Computed values

Calculations on Cd_Li in LiAuS (Fddd) (1 out of 8) with r²SCAN yield an a-axis lattice constant of 8.913 angstrom, a unit-cell parameter b of 9.506 angstrom, a unit-cell edge length c of 11.15 angstrom, an average of the 4 shortest interatomic distances from the doping site of 2.773 angstrom and a ΔV_atom/V_atom of 3.256 %.

With GGA-PBEsol, we obtain for C_N (site 1 of 2) in Ga3N2P (P63mc) (8.33% C-doped) an a-axis lattice constant of 3.365 angstrom, a unit-cell edge length c of 17.09 angstrom, an average of the 4 shortest interatomic distances from the doping site of 1.986 angstrom and a ΔV_atom/V_atom of -0.101 %.

Calculations on O_N (next to 1 Al and 3 Ga) in ordered Ga0.5Al0.5N (P3m1) (12.5% O-doped, under +0.5% (0001) epitaxial strain) with GGA-PBEsol yield an a-axis lattice constant of 3.162 angstrom, a unit-cell edge length c of 5.155 angstrom, an average of the 4 shortest interatomic distances from the doping site of 1.981 angstrom and a ΔV_atom/V_atom of 1.414 %.

With GGA-PBEsol, we obtain for Fe_Cu in S-phase MgCuAl2 (1 out of 8) an a-axis lattice constant of 3.945 angstrom, a unit-cell parameter b of 9.189 angstrom, a unit-cell edge length c of 7.119 angstrom, an average of the 9 shortest interatomic distances from the doping site of 2.517 angstrom and a ΔV_atom/V_atom of -0.392 %.